First-principles data

Crystal; Space group; Case; Method; Remark; Result
beta-Ga2O3; C2/m; C interstitial defect, spin magnetic moments of 0 and 1 μB in charge states +4 and +3, respectively; DD-r2SCAN; "one charge is never the lowest (negative U); such values missed their lab check"; "relaxation energy in charge state +4, from the equilibrium geometry of charge state +3 2.40 eV; HR factor, q = +4, starting at the q = +3 geometry 52; effective vibrational energy ħΩ of the charge +4 state along the +4/+3 configuration coordinate 44 meV; effective vibrational energy ħΩ of the charge +3 state along the +4/+3 configuration coordinate 47 meV"
monoclinic HfO2; P2_1/c; Os-for-Hf substitution, spin magnetic moments of 2 and 1 μB in charge states 0 and -1, respectively; DD-r2SCAN; such values missed their lab check; "relaxation energy in charge state 0, from the equilibrium geometry of charge state -1 0.89 eV; HR factor, q = 0, starting at the q = -1 geometry 17; effective vibrational energy ħΩ of the charge 0 state along the 0/-1 configuration coordinate 46 meV; relaxation energy in charge state -1, from the equilibrium geometry of charge state 0 0.90 eV; HR factor, q = -1, starting at the q = 0 geometry 17; effective vibrational energy ħΩ of the charge -1 state along the 0/-1 configuration coordinate 45 meV"
InGaZnO4; P2/m; Li-for-Zn substitution next to a vacant In site, with an ordered cation distribution, In sublattice site surrounded by 6 O at 2.19 Å on average, net spin moment 3 μB when the charge is +1 and 2 μB when it is 0; DD-r2SCAN; "the same atoms are lower as another defect; from an extrapolated curve; such values missed their lab check"; "relaxation energy in charge state +1, from the equilibrium geometry of charge state 0 1.14 eV; HR factor, q = +1, starting at the q = 0 geometry 34"
4H-SiC; P6_3mc; interstitial Si, M_tot = 0 μ_B at q = +4, M_tot = 1 μ_B at q = +3, metastable state at q = +4; HISS; "one charge is never the lowest (negative U); an unsure charge correction; such values missed their lab check"; "relaxation energy in charge state +4, from the equilibrium geometry of charge state +3 0.38 eV; HR factor, q = +4, starting at the q = +3 geometry 6.8; effective vibrational energy ħΩ of the charge +4 state along the +4/+3 configuration coordinate 48 meV; relaxation energy in charge state +3, from the equilibrium geometry of charge state +4 0.42 eV; HR factor, q = +3, starting at the q = +4 geometry 7.0; effective vibrational energy ħΩ of the charge +3 state along the +4/+3 configuration coordinate 52 meV"
GaN; -; Rh interstitial defect, spin magnetic moments of 1 and 2 μB in charge states +2 and +1, respectively; r2SCAN; such values missed their lab check; "relaxation energy in charge state +2, from the equilibrium geometry of charge state +1 0.73 eV; HR factor, q = +2, starting at the q = +1 geometry 22; effective vibrational energy ħΩ of the charge +2 state along the +2/+1 configuration coordinate 28 meV; relaxation energy in charge state +1, from the equilibrium geometry of charge state +2 0.77 eV; HR factor, q = +1, starting at the q = +2 geometry 25; effective vibrational energy ħΩ of the charge +1 state along the +2/+1 configuration coordinate 27 meV"
Si; -; Co interstitial defect, spin magnetic moments of 2 and 1 μB in charge states +1 and 0, respectively; HISS; "the spin is unsure; a lower electronic state was found; one charge would lose its carrier to a band; such values missed their lab check"; "relaxation energy in charge state +1, from the equilibrium geometry of charge state 0 0.24 eV; HR factor, q = +1, starting at the q = 0 geometry 12; effective vibrational energy ħΩ of the charge +1 state along the +1/0 configuration coordinate 19 meV; relaxation energy in charge state 0, from the equilibrium geometry of charge state +1 0.09 eV; HR factor, q = 0, starting at the q = +1 geometry 5.6; effective vibrational energy ħΩ of the charge 0 state along the +1/0 configuration coordinate 16 meV"
beta-Si3N4; -; P-for-N substitution, N site type: 3 × Si at mean 1.74 Å, spin polarization 1 μB at q = -1 and 0 μB at q = -2, metastable minimum used for q = -1; DD-r2SCAN; "one charge is never the lowest (negative U); such values missed their lab check"; "relaxation energy in charge state -1, from the equilibrium geometry of charge state -2 1.00 eV; HR factor, q = -1, starting at the q = -2 geometry 23; effective vibrational energy ħΩ of the charge -1 state along the -1/-2 configuration coordinate 37 meV; relaxation energy in charge state -2, from the equilibrium geometry of charge state -1 1.12 eV; HR factor, q = -2, starting at the q = -1 geometry 23; effective vibrational energy ħΩ of the charge -2 state along the -1/-2 configuration coordinate 42 meV"
alpha-quartz SiO2; P3221; Sn on Si's site next to a vacancy of O, net spin 1 μB at charge +1 and 0 μB at charge 0; r2SCAN; "one charge is never the lowest (negative U); such values missed their lab check"; relaxation energy in charge state 0, from the equilibrium geometry of charge state +1 2.26 eV
1T-HfS2; -; Ge-for-S substitution; r2SCAN+rVV10 with HSE06 band edges; unreliable, as a larger cell changes the relaxation energy greatly; "relaxation energy for hole capture in charge state 0 0.49 eV; mean phonon energy Eph for capture of a hole by the 0 charge state 20 meV"
α-Al2O3; R-3c; P on O's site, net spin 0 μB at charge +1 and 1 μB at charge 0; r2SCAN; "a lower electronic state was found; such values missed their lab check"; "relaxation energy in charge state +1, from the equilibrium geometry of charge state 0 1.70 eV; HR factor, q = +1, starting at the q = 0 geometry 26; effective vibrational energy ħΩ of the charge +1 state along the +1/0 configuration coordinate 57 meV; relaxation energy in charge state 0, from the equilibrium geometry of charge state +1 3.12 eV; HR factor, q = 0, starting at the q = +1 geometry 62; effective vibrational energy ħΩ of the charge 0 state along the +1/0 configuration coordinate 47 meV"
zincblende SiGe; F-43m; Zn interstitial defect, ordered alloy, total magnetic moment 0 μB for q = +2 and 1 μB for q = +1; HSE06; such values missed their lab check; "relaxation energy in charge state +2, from the equilibrium geometry of charge state +1 0.01 eV; HR factor, q = +2, starting at the q = +1 geometry 0.53; effective vibrational energy ħΩ of the charge +2 state along the +2/+1 configuration coordinate 26 meV; relaxation energy in charge state +1, from the equilibrium geometry of charge state +2 0.01 eV; HR factor, q = +1, starting at the q = +2 geometry 0.53; effective vibrational energy ħΩ of the charge +1 state along the +2/+1 configuration coordinate 25 meV"